First-principles data

Task: estimate the r²SCAN+rVV10 result for the Cr3C2(100)/Sc2Te3(001) interface.
Answer: minimum interfacial distance 2.27 angstrom and interface dipole Δ -0.47 eV

Q: What does r²SCAN+rVV10 give for the hexagonal ZnS(0001)A [4H polytype]/cubic C(111) interface?
A: The minimum interfacial distance is 1.90 angstrom.

Task: estimate the r²SCAN+rVV10 result for P63mc MoN(11-20) on R-3m Ba3P2O8(0001).
Answer: minimum interfacial distance 2.32 angstrom and interface dipole Δ 3.68 eV

Q: What does r²SCAN+rVV10 give for the TiAl3(112)/MgB7(011) interface?
A: The minimum interfacial distance is 2.18 angstrom and the interface dipole Δ is -0.62 eV.

Q: What does r²SCAN+rVV10 give for the Pd3Te2(010)/KF(100) interface?
A: The minimum interfacial distance is 2.49 angstrom and the interface dipole Δ is 1.62 eV.

Task: estimate the r²SCAN+rVV10 result for the Hf(10-10)/Lu2Ti2O7(100) interface.
Answer: minimum interfacial distance 2.05 angstrom and interface dipole Δ -1.28 eV

Task: estimate the r²SCAN+rVV10 result for Immm Ti3B4(001) on Cmcm CaPtO3(011).
Answer: minimum interfacial distance 1.77 angstrom and interface dipole Δ -1.53 eV

Task: estimate the r²SCAN+rVV10 result for the Ti3Al(0001)/SnWO4(010) interface.
Answer: minimum interfacial distance 1.91 angstrom and interface dipole Δ 0.64 eV